Calculated properties

According to r2SCAN meta-GGA, Zr3TiC2Sb2 (P3m1) has a unscreened plasma energy of free electrons of 4.61 eV, a least unscreened plasma energy over polarisations of 3.51 eV, a lowest plasmon of 18.49 eV, a plasmonic quality −ε1/ε2 at 633 nm of 0.15, a sunlight absorbed by an opaque piece of 43 % and a daylight through a 10 nm film of 30 %.

At the r2SCAN meta-GGA level, Ti2Pd4Zn3 (C2/m) shows a unscreened plasma energy of free electrons of 2.71 eV, a least unscreened plasma energy over polarisations of 1.96 eV, a lowest plasmon of 11.81 eV, a sunlight absorbed by an opaque piece of 43 %, a daylight through a 10 nm film of 21 % and a width of hyperbolic range of 0.00 eV.

At the r2SCAN meta-GGA level, cubic TaRuRhZn (F-43m, no. 216) shows a unscreened plasma energy of free electrons of 1.85 eV, a lowest plasmon of 15.87 eV, a sunlight absorbed by an opaque piece of 46 %, a daylight through a 10 nm film of 20 % and a mean interband ε2 from 800 to 2500 nm of 31.

According to r2SCAN meta-GGA, tetragonal Sc4Pd5Cu (P4/mmm, no. 123) has a unscreened plasma energy of free electrons of 5.49 eV, a least unscreened plasma energy over polarisations of 5.37 eV, a lowest plasmon of 10.59 eV, a plasmonic quality −ε1/ε2 at 633 nm of 0.36, a sunlight absorbed by an opaque piece of 40 % and a daylight through a 10 nm film of 45 %.

According to r2SCAN meta-GGA, orthorhombic Pt7Ge2B2 (Cmmm, no. 65) has a unscreened plasma energy of free electrons of 4.92 eV, a least unscreened plasma energy over polarisations of 4.48 eV, a lowest plasmon of 16.82 eV, a plasmonic quality −ε1/ε2 at 633 nm of 0.02, a sunlight absorbed by an opaque piece of 39 % and a daylight through a 10 nm film of 19 %.

At the r2SCAN meta-GGA level, SrNi5Sb3 (Cmcm) shows a unscreened plasma energy of free electrons of 2.81 eV, a least unscreened plasma energy over polarisations of 2.27 eV, a lowest plasmon of 15.07 eV, a plasmonic quality −ε1/ε2 at 633 nm of 0.36, a sunlight absorbed by an opaque piece of 43 % and a daylight through a 10 nm film of 37 %.

At the r2SCAN meta-GGA level, cubic BaHg4F12 (Im-3m, no. 229) shows a unscreened plasma energy of free electrons of 2.64 eV, a lowest plasmon of 1.80 eV, a width of clear window above plasmon of 2.91 eV, a sunlight absorbed by an opaque piece of 56 %, a daylight through a 10 nm film of 96 % and a mean interband ε2 from 800 to 2500 nm of 1.3.

At the r2SCAN meta-GGA level, orthorhombic Sr2Rh3Sn4 (Fmmm, no. 69) shows a unscreened plasma energy of free electrons of 3.54 eV, a least unscreened plasma energy over polarisations of 2.88 eV, a lowest plasmon of 12.39 eV, a plasmonic quality −ε1/ε2 at 633 nm of 0.01, a sunlight absorbed by an opaque piece of 43 % and a daylight through a 10 nm film of 23 %.

At the r2SCAN meta-GGA level, tetragonal AgGa2 (P4/mmm, no. 123) shows a unscreened plasma energy of free electrons of 7.69 eV, a least unscreened plasma energy over polarisations of 7.08 eV, a lowest plasmon of 13.74 eV, a plasmonic quality −ε1/ε2 at 633 nm of 0.48, a sunlight absorbed by an opaque piece of 26 % and a daylight through a 10 nm film of 15 %.

At the r2SCAN meta-GGA level, Ti2Cu3Al (P63/mmc) shows a unscreened plasma energy of free electrons of 3.98 eV, a least unscreened plasma energy over polarisations of 3.77 eV, a lowest plasmon of 14.97 eV, a plasmonic quality −ε1/ε2 at 633 nm of 0.28, a sunlight absorbed by an opaque piece of 38 % and a daylight through a 10 nm film of 25 %.

According to r2SCAN+rVV10, tetragonal BaAgTe2S4 (I-42m, no. 121) has a unscreened plasma energy of free electrons of 3.04 eV, a least unscreened plasma energy over polarisations of 2.82 eV, a lowest plasmon of 14.70 eV, a plasmonic quality −ε1/ε2 at 633 nm of 0.33, a sunlight absorbed by an opaque piece of 51 % and a daylight through a 10 nm film of 48 %.

According to r2SCAN meta-GGA, tetragonal Sc2Ni2Bi (P4/mbm, no. 127) has a unscreened plasma energy of free electrons of 4.53 eV, a least unscreened plasma energy over polarisations of 2.98 eV, a lowest plasmon of 14.75 eV, a sunlight absorbed by an opaque piece of 40 %, a daylight through a 10 nm film of 20 % and a width of hyperbolic range of 0.18 eV.